DFT results

- LaVO3, (100) film, about 8 Å thick: PBEsol (remark: not the ground state) mean density of states in a window of roughly ±0.2 eV centred on EF 0.502 states/eV per atom, degree of spin polarisation around EF 99.25 %, maximum site-projected spin moment 1.493 μB
- In₂SiS₃ [P-1, #2], free-standing 2D crystal, 3L: rVV10 (remark: doubtful: the k-points may have missed a band edge, or a crossing of bands) electron band mass 0.69 m_0
- ZnW₂Cu₁₂ [C2/m, #12]: PET-OMat-S (machine-learned potential) enthalpy of formation 0.15 eV per atom
- GaAlSeS [P-3m1, #164], free-standing 2D crystal, number of layers: 1: r2SCAN (remark: doubtful) VBM depth below vacuum 5.83 eV
- Cd₆S₅O [R3, #146]: HSE06 enthalpy of formation -0.77 eV per atom
- MgGaAlSe₂Te₂ [P1, #1], point defect Bi_Se (site 1 of 2), 1/10 substitution: vdW-DF2 total spin moment per cell 1 μB, maximum site-projected spin moment 0.312 μB
- Ni₂InSn₂, (100) thin film, film thickness ca. 9 Å, Miller indices {100} referred to the underlying tetragonal lattice: HSE06 workfunction 4.43 eV
- BaRuIrAs₂(100) [I-4m2, #119], 8.2-Å-thick slab: HISS workfunction 4.05 eV
- HfW₂TiO₈ [Imm2, #44]: BEEF-vdW calculated VBM–CBM gap 0.00 eV
- NiCu₄(101) [I4/mmm, #139], 9.9-Å-thick slab: r2SCAN workfunction 4.57 eV
- BaRhO₆I(11-20) [P312, #149], 5.2-Å-thick slab: mBEEF electron affinity (EA) 4.77 eV
- diamond cubic Si [Fd-3m], Co substituting for Si, 1 in 32: vdW-DF2 calculated widest band gap in the vicinity of the Fermi level 0.273 eV, calculated energy gap between occupied and unoccupied states 0.000 eV [experiment: undoped Si (cubic, Fd-3m): band gap 1.11 eV]
- In₃GaAl₂AsSb₅ [P1, #1]: PBEsol enthalpy of formation -0.12 eV per atom
- Ra₂ScSbO₆ [Fm-3m, #225], point defect Se_O, 4.17% Se substitution: HSE06 average distance from the dopant site to its 2 nearest neighbors 2.433 angstrom, relative change in mean atomic volume 5.205 %
- Pd₂Sn₂Te₅Se₃ [P1, #1]: PBEsol crystallographic density Dx 6.990 g/cm^3, average nearest-neighbor distance 2.679 angstrom, unit-cell edge length a 6.563 angstrom, cell length b 6.776 angstrom, c 7.099 angstrom, average nearest-neighbor distance around Se (CN = 2) 2.634 angstrom
- BaAgAlGe₂ [I-4m2, #119], neutral point defect Ge_Al, simulation box of 25 atoms: HISS mean density of states in a window of roughly ±0.4 eV centred on EF 0.230 states/eV per atom
- HfSn₂S₆ [P-3m1, #164], point defect As_S (site 1 of 3), 1/24 substitution: LDA (remark: doubtful: the moment doesn't fit the electron count, so bands are partly filled on this k-mesh) total spin moment per cell 0.778 μB, maximum site-projected spin moment 0.150 μB
- Ca8BiSbTe4Br2 [C222]: r2SCAN+D4 (remark: doubtful: it includes the strain energy of another functional's geometry) enthalpy of formation -1.76 eV per atom
- Pt5Cu2Ga [Pbam], (100) surface, 8.1 Å film: r2SCAN+SOC mean density of states in a window of roughly ±0.2 eV centred on EF 0.812 states/eV per atom
- SrCa₂As₂ [P-3m1, #164]: r2SCAN+D3(BJ)-ATM calculated widest band gap in the vicinity of the Fermi level 1.890 eV, calculated energy gap between occupied and unoccupied states 1.890 eV
- In₂GaAlTe₄(100) [I-42m, #121], 16.6-Å-thick slab: r2SCAN (remark: doubtful: the cells may differ in a second way, such as a distortion that only some of them made, so their differences needn't come from the stated change) surface energy γ 0.16 J/m2
- MgHg₃Se₂Te₂ [Cmm2, #35]: r2SCAN calculated widest band gap in the vicinity of the Fermi level 0.264 eV, calculated energy gap between occupied and unoccupied states 0.264 eV
- Mg₄Sc₃Ag [P4/mmm, #123]: LDA (remark: doubtful: it includes the strain energy of another functional's geometry) enthalpy of formation -0.06 eV per atom
- Pd₄Zn₂SnGe [P4/mmm, #123], neutral point defect V_Pd, simulation box of 32 atoms: vdW-DF2 mean density of states in a window of roughly ±0.4 eV centred on EF 0.362 states/eV per atom
- SrSnO3 [Imma]: r2SCAN unit-cell edge length a 5.727 angstrom, cell length b 8.064 angstrom, c 5.774 angstrom
- NiVO₄ [C2/c, #15]: optB88-vdW+U maximum site-projected spin moment 1.134 μB
- La₃RhNi₂Sn₃, (10-10) thin film, ~13 Å thick, indexed on the ordered crystal's axes: SG4 mean density of states in a window of roughly ±0.2 eV centred on EF 0.582 states/eV per atom
- Mg₅Rh₄Ga₂(001) [P-1, #2], 7.5-Å-thick slab: PBEsol surface energy γ 1.72 J/m2
- HfNb₃C₂N₂(010) [Cm, #8], 7.7-Å-thick slab: PBEsol surface energy γ 3.27 J/m2
- BaCdS₂ [Pnma, #62]: HISS (remark: doubtful: this method may have relaxed the cell to another structure than the given one) calculated widest band gap in the vicinity of the Fermi level 3.336 eV, calculated energy gap between occupied and unoccupied states 3.336 eV
- Ta₂RhC [R-3m, #166]: r2SCAN+SOC mean density of states in a window of roughly ±0.4 eV centred on EF 0.493 states/eV per atom
- Au₉CuAg₂ [Cmmm, #65]: PET-OMat-S (machine-learned potential) transverse wave speed cT in a polycrystalline solid 0.949 km s⁻¹, Debye temperature from elastic wave velocities 124.0 K